Calculations on Mn substitution for Ti at the (131) TB of C54 TiSi$_2$ (substituting on the most compressed Ti site, one solute atom per 0.73 nm², with a the shortest axis and c the longest) with r²SCAN (remark: not checked against measurements) yield a segregation energy E$_{seg}$ (zero: solute substituting in bulk TiSi$_2$, negative: bound) of 0.19 eV.